Formula  Symmetry  System  Functional  Remark  Result
Li1 Na1 Se1  F-43m, #216  -  GGA-PBEsol  -  volume 22.0 Å³ per atom
Al1 N3 Sc2  P2<sub>1</sub>/m, #11  -  GGA-PBEsol  -  transverse speed of sound in a polycrystal 6.016 km/s; elastic Debye temperature 911.4 K
F6 Hf1 Hg1  Fm-3m, #225  -  PET-MAD-S 1.6 (machine-learned potential)  -  volume 19.7 Å³ per atom
ordered Zn<sub>0.2</sub>Cd<sub>0.8</sub>Se  R3m, #160  -  r2SCAN+D4  -  formation energy -0.75 eV per atom
SrCaC2O6  R-3  -  GGA-PBEsol  -  static dielectric constant 10.8
ordered MgS<sub>0.6</sub>Se<sub>0.2</sub>Te<sub>0.2</sub>  Imm2, #44  pressurized to 1 GPa  GGA-PBEsol  -  static dielectric constant 7.1
Bi1 Na2 O6 Ta1  R3, #146  pressurized to 8 GPa  GGA-PBEsol  doubtful: two programs disagree under PBEsol  static dielectric constant 69.9
Cd3 Hg1 Se6 Zn2  Cm, #8  -  GGA-PBEsol  -  volume 26.2 Å³ per atom
ordered Cd<sub>0.25</sub>Hg<sub>0.25</sub>Zn<sub>0.5</sub>O  R3m, #160  -  HSE06 hybrid DFT  -  computed band gap 0.48 eV
chalcopyrite BeSiAs<sub>2</sub>  -  -  RS-DDH  -  computed smallest direct gap 1.609 eV
Mo2 V5  I4/mmm, #139  pressurized to 10 GPa  PET-OMAD-S (machine-learned potential)  -  volume 12.9 Å³ per atom
Li2 P2 Zr1  P-3m1, #164  -  OFR2  -  formation energy -1.02 eV per atom
Cu1 Nb1  P4/mmm, #123  -  r2SCAN meta-GGA  -  resistivity at 300 K 14.2 μΩ cm
Ba2 Mg1  I4/mmm, #139  -  r2SCAN meta-GGA  -  volume 50.6 Å³ per atom
Ag1 C2 Cu1 N2 O2  C2/m, #12  -  HSE06+D3  doubtful: the cell and its end members may not have kept one structure  energy of mixing from AgNCO and CuNCO in the Cmcm structure -9.745 meV/atom
Ru2Al3  I4/mmm  +2% uniaxial strain along [100]  HSE06 hybrid DFT  -  density of states within about 0.2 eV of the Fermi level 0.184 states/eV per atom; energy relative to the unstrained cell 4.951 meV/atom; uniaxial stress, positive in tension 5.845 GPa
LaTlSTe  R3m  -  HSE06 hybrid DFT  -  volume 34.0 Å³ per atom
Ba2 Cu1 Li1  P4/mmm, #123  -  MS1  -  density of states within about 0.2 eV of the Fermi level 0.946 states/eV per atom
ordered Mg<sub>0.5</sub>Cd<sub>0.5</sub>Te<sub>0.25</sub>S<sub>0.75</sub>  Pm, #6  -  PET-MAD-S 1.6 (machine-learned potential)  -  bulk modulus 30 GPa
Cu1 Rh1  P4/mmm, #123  -  r2SCAN+SOC  -  density of states within about 0.2 eV of the Fermi level 1.024 states/eV per atom; largest spin moment on one atom 0.840 μB; largest orbital moment on one atom, in size 0.064 μB
Ga2 Hf1 Mg1 O6  R3, #146  -  r2SCAN meta-GGA  doubtful  hole mass (harmonic mean over directions) 2.325 m_e
Be4 O1 Se3  P-43m, #215  -  AFQMC  -  cohesive energy 4.324 eV/atom
As1 In2 N1  P-4m2, #115  -2.4% (001) biaxial strain  PBEsol+SOC  -  density of states within about 0.2 eV of the Fermi level 0.223 states/eV per atom; mean Fermi velocity 3.076 10⁵ m/s
ordered Ge<sub>0.75</sub>Si<sub>0.25</sub>O<sub>2</sub>  Cmmm, #65  -  r2SCAN meta-GGA  -  computed smallest direct gap 3.208 eV
N1 W2  P6<sub>3</sub>/mmc, #194  -  optB88-vdW  -  volume 12.4 Å³ per atom
Mg5 O6 Zn1  P-6m2, #187  +2% (11-20) biaxial strain  GGA-PBEsol  -  volume 11.3 Å³ per atom
Li1 Mg1 Na1 Te2  P3m1, #156  -  PET-OMat-S (machine-learned potential)  -  formation energy -0.97 eV per atom
ordered Hg<sub>0.5</sub>Zn<sub>0.5</sub>Se<sub>0.75</sub>Te<sub>0.25</sub>  C2, #5  -  HSE06 hybrid DFT  -  computed band gap 0.87 eV
ordered TiPtGe<sub>0.5</sub>Si<sub>0.5</sub>  P-4m2, #115  -1.2% (001) biaxial strain  r2SCAN meta-GGA  -  lattice constant a 4.127 Å; lattice constant c 6.001 Å; density 9.531 g/cm³; mean distance to the nearest neighbour 2.543 Å; shortest distance from Ge to its first shell of neighbours 2.576 Å; longest distance from Ge to its first shell of neighbours 2.576 Å
As3 Sr1  C2/m, #12  -  GGA-PBEsol  -  density of states within about 0.2 eV of the Fermi level 0.131 states/eV per atom
Ag2 Au1 Cl6 K3  C2/m, #12  -  r2SCAN meta-GGA  -  mean electron effective mass 0.66 electron masses
RhPdZnGa  P4mm  -  r2SCAN+D3(BJ)-ATM  doubtful  Drude plasma energy (along c) 4.755 eV